First-principles data

MACE-MPA-0 (machine-learned potential) run on Sr3CaRh2Ag2N2 (Fmmm) finished: atomic volume = 22.1 Å3/atom
DFT-r2SCAN run on ThPtIn (P-62m), (10-10) surface, 13.0 Å film finished: surface energy γ = 1.46 J/m^2
HISS run on epsilon-titanium monoxide, Ti-site Cr (3-fold site), 1 in 18 (remark: doubtful: differences from other cells or methods may come from unequal k-meshes, smearings or other settings) finished: max. atomic spin moment ms = 3.162 μB
DFT-HSE06 run on Sr2AlBiO6 (I4/m), (100) surface, 8.3 Å film finished: mean distance to the closest neighbouring atom = 2.004 Å, slab thickness between the outermost nuclei = 7.985 Å, shortest nearest-neighbor distance = 1.744 Å
DFT-PBEsol run on PbCuF4 (C2/m) (remark: without LO-TO splitting) finished: highest optical phonon frequency at Γ = 450 cm⁻¹
DFT-r2SCAN run on Sc4InN3 (P63/mmc) finished: a = 3.226 Å, unit-cell edge length c = 25.18 Å
DFT-HSE06 run on Ta3Si5C8 (Pm), In substituting for Si (site 3 of 5), 1 in 10 finished: density of states N(E) averaged over approximately EF ± 0.4 eV = 0.271 states/eV per atom
DFT-HSE06 run on LaMn2Al2C (P4/mmm), neutral Mn vacancy, 24-atom cell, from the pure elements (remark: doubtful: it includes the strain energy of another functional's geometry) finished: E_f = 1.59 eV